First-principles data

crystal	system	theory	remark	result
α-Ga$_2$O$_3$ (R-3c) doped with Al on 3.12% of the Ga sites (1.3×10²¹ cm⁻³)	neutral dopants in a periodic supercell, undoped r2SCAN lattice parameters, without SOC	HSE06 on r²SCAN geometries	not checked against measurements	number of free charge carriers in the host bands per impurity atom 0.00; calculated host E$_g$ without dopants 4.616 eV; calculated eigenvalue gap between occupied and empty bands of the doped system on the k-mesh used 4.641 eV
tetragonal (P42/nmc) ZrO2 with Ca on 3.12% of the cation sites and W on 3.12% of the cation sites	stress-free, one quasi-random Zr30CaWO64 cell	PBEsol	not checked against measurements	mean electronic dielectric constant 5.57
antipolar Pbca HfO$_2$ co-doped with 6.25% Al on the cation sublattice and 3.12% H on the anion sublattice	zero pressure, one Hf$_{30}$Al$_2$O$_{62}$H$_2$ SQS	r²SCAN+rVV10	-	volume per cation site 32.32 Å3
amorphous indium-zinc oxide (1:1 In:Zn)	O atom (bonded to 4 Zn; 3.51 Å from the defect) at an O vacancy with one H 2.0 Å away (charge -1; as H on metal; the missing O was bonded to 1 In and 3 Zn; the metals nearest to the vacant site are In at 1.6 Å, Zn at 1.9 Å, Zn at 2.1 Å, Zn at 2.6 Å and Zn at 3.3 Å)	LAK on r²SCAN geometries	such values missed their lab check; a learned potential made the glass; it may ionize in a larger cell; metals trap two of the electrons, and in HSE06 such forms are almost never as stable as charge +1	¹⁷O quadrupole coupling constant (C_Q) 2.44 MHz
ferroelectric Pca2_1 Hf$_{0.5}$Zr$_{0.5}$O$_2$(001) film sandwiched between Ti-terminated TiN(111) electrodes under short-circuit conditions	8 cation planes thick, ordered alloy, rock-salt TiN strained to fit the film, abrupt single-domain model, polarization counted from cubic fluorite, with Y in place of all the outermost cations and 1/2 O removed for each outermost cation at its top interface	LDA on r²SCAN+rVV10 geometries	not checked against measurements; such voltages were far off in lab checks, mostly with the wrong sign	V$_{bi}$ at D = 0 (top electron barrier minus bottom) 0.65 V
hydroxylated monoclinic HfO2(001), with 7.6 bridging OH per nm², then modified (OH replaced by Br: 0.9 per nm²)	recoil ejection of HfBr from the surface, outward momentum normal to the surface imparted to the entire HfBr moiety, attached via 6 Hf–O bonds with its Hf lying 2.44 Å beneath the topmost atom, 1.06 nm² simulation cell, 0 K	r²SCAN molecular dynamics	not checked against measurements	outward E$_{kin}$ of HfBr(OH)$_3$ after escape (estimate for 17.27 eV recoil) 1.60 eV; outward E$_{kin}$ of HfBr(OH)$_3$ after escape (estimate for 18.52 eV recoil) 3.83 eV; outward E$_{kin}$ of HfBr(OH)$_3$ after escape (estimate for 30.86 eV recoil) 18.15 eV
HO$_2$⁻-mediated Si–H bond oxidation of the Si model cluster Si(SiH$_3$)$_3$–H in water	oxidation in a single elementary step, 1 molar etchant, 6 more waters included explicitly	ωB97M-V/SMD//B3LYP-D4	this method missed its lab check; probably too high, as this functional overestimates saddles with a long O-O bond	free-energy barrier from the separated reactants for formation of the Si–O and H–O bonds with cleavage of the Si–H and O–O bonds at 25 °C 102.0 kJ mol⁻¹
α-cristobalite SiO$_2$(101) with 4.9 single Si-OH groups per nm²	etch step (*CH2)(*O)2SiF + HF(g) + NH3(g) → (*O)2SiF2 + *CH3 + NH3(g) (HF breaking the Si-C back bond, with NH3 as the proton's relay; CH2 in place of one of the site's O neighbours), A = 1.63 nm² per surface cell	RPBE//r²SCAN+rVV10	r2SCAN+rVV10 missed its lab check on barriers	intrinsic activation energy (relative to the adsorbed reactant) 2.57 eV; TS energy relative to separated reactants 1.65 eV; transition-state energy relative to the adsorbed products 1.69 eV